Calculated properties

r²SCAN with spin–orbit coupling predicts that orthorhombic LuCrB4 in Pbam, orthorhombic has a MCA constant of 0.049 MJ/m³ and a MCA energy of 0.017 meV per magnetic atom.
r²SCAN with spin–orbit coupling gives tetragonal Y2FeZnC in P4/mmm, tetragonal a MCA constant of 0.21 MJ/m³ and a MCA energy of 0.12 meV per magnetic atom.
r²SCAN with spin–orbit coupling gives tetragonal Mn2Ni9Ge in P4/mmm, tetragonal a MCA constant of 0.0082 MJ/m³ and a MCA energy of 0.0007 meV per magnetic atom.
r²SCAN with spin–orbit coupling gives TiTaMoCo in P4mm a MCA constant of 0.60 MJ/m³ and a MCA energy of 0.23 meV per magnetic atom.
r²SCAN with spin–orbit coupling gives orthorhombic Y2TiCo2 in Immm, orthorhombic a MCA constant of 0.11 MJ/m³ and a MCA energy of 0.023 meV per magnetic atom.
r²SCAN with spin–orbit coupling predicts that monoclinic Y4Co3C5 in C2/m, monoclinic has a MCA constant of 0.13 MJ/m³ and a MCA energy of 0.15 meV per magnetic atom.
r²SCAN with spin–orbit coupling predicts that orthorhombic CaCo2SbN in Cmcm, orthorhombic has a MCA constant of 0.60 MJ/m³ and a MCA energy of 0.15 meV per magnetic atom.
r²SCAN with spin–orbit coupling gives tetragonal IrPd4Pt4 in I4/mmm, tetragonal a MCA constant of -16.6 MJ/m³ and a MCA energy of -14 meV per magnetic atom.